Calculations on TiCrNi<sub>14</sub> [P4/mmm] with r2SCAN yield an average Ti Bader charge of 1.44 e, an average Cr Bader charge of 0.86 e and an average Ni Bader charge of -0.16 e. Calculations on KMnOsO<sub>6</sub> [P312] with r2SCAN yield an average K Bader charge of 0.91 e, an average Mn Bader charge of 1.99 e, an average Os Bader charge of 2.73 e and an average O Bader charge of -0.94 e. Calculations on C15H26Br2N2Zn [P1] with r2SCAN+rVV10 yield an average N Bader charge of -1.09 e, an average H Bader charge of 0.02 e, an average Zn Bader charge of 1.08 e, an average C Bader charge of 0.13 e and an average Br Bader charge of -0.63 e. With r2SCAN, we obtain for Ti<sub>5</sub>VZn<sub>2</sub> [I4/mmm] an average Ti Bader charge of 0.58 e, an average V Bader charge of -0.89 e and an average Zn Bader charge of -1.00 e. Calculations on Sr3CaPd [Cm] with r2SCAN yield an average Sr Bader charge of 0.67 e, an average Ca Bader charge of 0.49 e and an average Pd Bader charge of -2.51 e. Calculations on LaInF<sub>6</sub> [Fm-3m] with r2SCAN yield an average La Bader charge of 2.41 e, an average In Bader charge of 2.24 e and an average F Bader charge of -0.78 e. With r2SCAN, we obtain for Sc<sub>6</sub>InS<sub>4</sub> [Cmcm] an average Sc Bader charge of 1.45 e, an average In Bader charge of -1.99 e and an average S Bader charge of -1.67 e. With r2SCAN, we obtain for LaY5Ag6 [Cmmm] an average La Bader charge of 1.30 e, an average Y Bader charge of 1.59 e and an average Ag Bader charge of -1.54 e.